Computed values

Crystal, Symmetry, Theory, Result
NaBaCe2(CO3)4F, "P6_3/mmc, hexagonal", r²SCAN+U, nearest neighbours (C–O) 1.28 Å; nearest neighbours (Ce–F) 2.37 Å; nearest neighbours (Na–O) 2.37 Å; nearest neighbours (Ba–O) 2.96 Å
RbAuI2Br, "C2/m, monoclinic", r²SCAN+rVV10, energy above hull 0.0 meV/atom; cohesive energy 2.63 eV/atom; density 5.54 g/cm³; formation energy with spin-orbit coupling -0.812 eV/atom
MgTi4S8, "R-3m, rhombohedral", r2SCAN meta-GGA, states at the Fermi level 0.41 per eV per atom
C30H28Cl2N4O2Pt, "P-1, triclinic", r²SCAN+rVV10 shifted to the HSE06 gap, refractive index at long wavelengths 1.82; electronic permittivity 3.30; refractive index at 589 nm 1.87; birefringence at long wavelengths 0.194; birefringence at 589 nm 0.231; Abbe number 20
NaCaBiO3, C2/c, r2SCAN meta-GGA, volume 14.3 Å³ per atom
Pb2NpCl8, "C2/m, monoclinic", r²SCAN+rVV10, electron mass (along b) 8.5 m_e; electron mass (at 9° from a) 9.1 m_e; electron mass (at 9° from the normal to the ab plane) 22 m_e
InSn2Bi, "Fm-3m, cubic", r²SCAN+rVV10, interband ε2 (0.5 eV) 66; interband ε2 (0.75 eV) 41; interband ε2 (1 eV) 30; interband ε2 (1.25 eV) 24; interband ε2 (1.5 eV) 22; interband ε2 (2 eV) 26
La5RuGe2, "Pbam, orthorhombic", r2SCAN meta-GGA, states at the Fermi level 0.83 per eV per atom